We ran r²SCAN+rVV10 on the etch step F2(g) → F (on a further H) + F (on the site's neighbour Si), with the surface's Si-H parted, which frees HF (the first reaction of F2 near the Si-Si chain bond of (*Si)(*SiH)2SiF) on Si(110), with one H on each top Si atom (1.25 nm² cell) (remark: its k-points omit Γ, so the gap may be too wide) and found that its highest occupied level of the slab (before the step, relative to vacuum) is -5.45 eV and its lowest unoccupied level of the slab (before the step, relative to vacuum) is -3.37 eV.